First-principles data

The C_i–C_i pair in 4H-SiC (4H polytype, charge +1, spin 1/2, about Cs symmetry, nucleus: C with 1 C at 1.39 Å and 3 Si at 1.88 to 1.89 Å, 1.39 Å from the atom with the most spin) was studied in DD-PBE0 on HSE06 geometries, where its isotropic ¹³C hyperfine coupling constant equals -0.11 MHz, its ¹³C anisotropic hyperfine parameter b (A∥ = a + 2b) equals 10.8 MHz and its net unpaired spin inside the atomic Voronoi polyhedron equals 0.096 electrons.